Computed values

crystal; space group; case; method; remark; result; observed
InI; Cmcm; (001) surface, 4.7 Å film; PBE; doubtful: it includes the strain energy of another functional's geometry; surface energy per unit area 0.08 J m⁻²; -
CMoN2Nb3 (100); I4mm; 4.4 Å thick film; r2SCAN; -; density of states N(E) averaged over approximately E_F ± 0.2 eV 0.481 states/eV per atom; -
B2 iron monoaluminide (110); -; 4.0 Å thick film; PBEsol; -; "mean NN distance 2.526 Å; slab thickness between the outermost nuclei 2.785 Å; closest atom–atom distance 2.505 Å"; -
Sn3GeO8; Immm; neutral Sn vacancy (site 1 of 2), 24-atom cell; HSE06; doubtful; calculated maximum gap around the Fermi energy 0.575 eV; -
chromium gallium carbide MAX phase; -; -; MACE-MPA-0 (machine-learned potential); -; V/N 11.2 Å³/atom; -
Co2GeNi2Si3; Pm; -; PBEsol; -; formation energy -0.55 eV per atom; -
Al5As3GaP2Sb; Cm; -; SCAN; doubtful: it includes the strain energy of another functional's geometry; formation energy -0.49 eV per atom; -
BiSb3SeTe5; Cm; neutral Sb vacancy (site 3 of 3), 30-atom cell; PBE+D3(BJ); -; "average nearest-neighbor outward relaxation at the defect site -0.071 Å; largest atomic shift in the host crystal 0.141 Å"; -
tantalum carbide (TaC); -; thin film exposing the (110) face, ~8 Å thick, outermost Ta replaced by Ti; optB88-vdW; -; density of states N(E) averaged over approximately E_F ± 0.2 eV 0.373 states/eV per atom; -
AsIn3NP (11-20); P3m1; 4.0 Å thick film; PBE; -; ionization potential 5.14 eV; -
ordered WSe0.5Te1.5; P3m1; substitutional As impurity at the Te site (site 1 of 3), x_As = 16.7%; r2SCAN+rVV10; doubtful; "net magnetic moment of the simulation cell (spin only) 0.405 Bohr magnetons; maximum local spin moment 0.199 Bohr magnetons"; -
GeSSe; -; 2D form; SCAN; doubtful; EA 6.04 eV; -
SbTe2I; Pmma; -; PET-MAD-S 1.6 (machine-learned potential); -; V/N 37.7 Å³/atom; -
Ni3S2; -; (10-11) film, about 8 Å thick; LDA; -; work function Φ 4.98 eV; -
MoSeTe3W; P3m1; substitutional Bi impurity at the Mo site, 1/4 substitution; PBE; -; "calculated maximum gap around the Fermi energy 0.477 eV; calculated electronic gap between occupied and empty levels 0.000 eV"; -
O6Sn5Zn; Pm; 2D form, 2 ML; LDA; doubtful; EA 3.39 eV; -
bcc Fe; Im-3m; (111) surface, 4.1 Å film; PBE; -; "mean NN distance 2.340 Å; slab thickness between the outermost nuclei 3.117 Å; closest atom–atom distance 2.315 Å"; -
Ge2Sb4Se3Te5; Cm; -; rev-vdW-DF2; -; mean interlayer spacing ⟨d⟩ 13.49 Å; -
MoS2Se2Ti; P3m1; neutral Mo interstitial, supercell of 24 atoms; r2SCAN; -; density of states N(E) averaged over approximately E_F ± 0.4 eV 0.489 states/eV per atom; -
zinc selenide (ZnSe); -; thin film exposing the (110) face, ~8 Å thick, outermost Se replaced by Te; revTPSS; -; EA 3.16 eV; -
ilmenite-type lithium niobate; -; -; PBEsol; -; B_0 89 GPa; LiNbO3 (R3c): bulk modulus 115.4 GPa (single crystal, 298 K, constant E, Reuss value from measured single-crystal elastic constants)
MgNi2O4; I4_1/a; -; r2SCAN; -; magnetization M 0.29 μB/atom; -
HfZrH4; Imma; Nb substituting for Zr (site 2 of 2), 1 in 4; r2SCAN; -; "lattice parameter along the a axis 6.443 Å; b-axis length 10.08 Å; lattice constant c 6.460 Å; mean distance between the dopant and its 8 nearest neighbours 2.001 Å; change in cell volume per atom -1.824 %"; -
AlAs6In5; Cm; -; PBEsol; -; "lattice parameter along the a axis 14.11 Å; b-axis length 4.250 Å; lattice constant c 12.04 Å"; -